DFT results

formula & space group & case & functional & remark & result \\
\hline
ordered Nb$_{0.5}$Ta$_{0.5}$ & Cmmm & - & MACE-MPA-0 (machine-learned potential) & without LO-TO splitting & ω$_{max}$(Γ) 148 cm⁻¹ \\
K$_{2}$GeWF$_{12}$ & Cmmm & at the lattice parameters of K$_{2}$SnWF$_{12}$ & PBE0@PBE & - & calculated bandgap energy 5.12 eV \\
ZnSnO$_{3}$ (zinc tin trioxide) & R32 & under biaxial strain of +2% in the (0001) plane & MACE-MPA-0 (machine-learned potential) & - & mean atomic volume 12.1 A^3/atom \\
ordered Ge$_{1.5}$Si$_{1.5}$N$_{4}$ & Imm2 & under biaxial strain of -1.5% in the (001) plane & LDA & - & electron effective mass 0.36 m₀ \\
ordered Sc$_{0.5}$Ga$_{0.5}$N & P3m1 & under biaxial strain of +1.5% in the (11$\bar{2}$0) plane & PBEsol & - & low-frequency dielectric constant 13.2 \\
LaVO3 & Pnma & spins ferromagnetic & r²SCAN+rVV10 & - & magnetic moment per atom 0.40 μ_B/atom \\
HfSiO4 & I41md & at 15 GPa & BLYP & - & orientationally averaged effective hole mass (harmonic average) 1.751 m₀ \\
Li$_{3}$In & Fm$\bar{3}$m & uniaxial strain ε = +3% along [110] & PBE & - & mean atomic volume 18.6 A^3/atom \\
RbAgF3 & Pm-3m & started as Pm-3m & SevenNet-0 (machine-learned potential) & - & formation enthalpy -1.84 eV/atom \\
NbMo$_{3}$S$_{8}$ & Pmm2 & uniaxial strain ε = +4.5% along [001] & GFN1-xTB (tight binding) & doubtful: it relaxed to a cell whose proportions differ from the given one's by over 8% & electronic density of states near the Fermi level (within about 0.4 eV) 0.322 states/eV per atom; energy relative to the unstrained structure 13.09 meV per atom; uniaxial stress (tension positive) 5.088 GPa \\
HfMoN$_{2}$ & P$\bar{6}$m2 & uniaxial strain ε = +0.8% along [1$\bar{1}$00] & r2SCAN & - & electronic density of states near the Fermi level (within about 0.2 eV) 0.405 states/eV per atom \\
PbHgSe$_{2}$ & - & freestanding sheet, strained -0.75% along both in-plane axes & PBEsol & - & electron effective mass 0.06 m₀ \\
ZrTiN2 & P4/mmm & - & PBE & - & electronic density of states near the Fermi level (within about 0.2 eV) 0.426 states/eV per atom; average electron speed at the Fermi level 7.180 10⁵ m/s; relative energy vs. the C2/m polymorph 23.79 meV per atom \\
Hf$_{2}$ZrS$_{5}$Se & P3m1 & under biaxial strain of +1.5% in the (0001) plane & HSE06@PBE & - & calculated bandgap energy 1.65 eV \\
A15 Ti$_{3}$Ir & - & - & PBE & without LO-TO splitting & ω$_{max}$(Γ) 318 cm⁻¹ \\
Sn3SSe2 & P-3m1 & at 3 GPa & PBEsol & - & unit-cell parameter a 4.094 Å; c-axis length 9.981 Å; ρ 6.261 g/cm^3; mean NN distance 2.876 Å; minimum distance from Se to its nearest neighbors 2.917 Å; maximum distance from Se to its first-shell neighbors 2.921 Å \\
RuCoNi$_{2}$Si$_{8}$ & P4mm & ε$_{biax}$ = -4.5% in the (100) plane, all other strains zero & PET-OMat-S (machine-learned potential) & - & energy relative to the unstrained structure 66.93 meV per atom; average in-plane normal stress (+ tensile, − compressive) -19.80 GPa \\
TaNbCSi & R3m & - & r2SCAN & - & electronic density of states near the Fermi level (within about 0.2 eV) 0.641 states/eV per atom; average electron speed at the Fermi level 5.020 10⁵ m/s \\
ordered MnS$_{0.5}$Te$_{0.5}$ & P3m1 & - & PET-OMat-S (machine-learned potential) & not the ground state & c$_{44}$ 6.44 GPa; ν$_{H}$ 0.365; polycrystalline longitudinal sound velocity 3.315 km/s; isotropic aggregate V$_{S}$ 1.528 km/s; Debye temperature from elastic constants 171.6 K \\
Sr$_{2}$ZrSnO$_{6}$ & P4/mmm & - & r2SCAN & - & calculated bandgap energy 3.51 eV \\
Bi$_{4}$AsTe$_{4}$I & C2/m & under biaxial strain of +3% in the (100) plane & LDA (VWN) & - & calculated bandgap energy 0.00 eV \\
TiNbN$_{2}$ & P4/mmm & - & RPBE & - & formation enthalpy -1.38 eV/atom \\
ordered Ta$_{0.5}$Nb$_{0.5}$Si & R$\bar{3}$m & - & PET-OMAD-S (machine-learned potential) & without LO-TO splitting & ω$_{max}$(Γ) 382 cm⁻¹ \\
Ba$_{2}$LaRuS$_{6}$ & R$\bar{3}$ & at 1.5 GPa & PBE & doubtful & electronic density of states near the Fermi level (within about 0.2 eV) 0.520 states/eV per atom; spin polarization P close to the Fermi level -50.24 %; largest local magnetic moment (spin contribution) 1.515 Bohr magnetons \\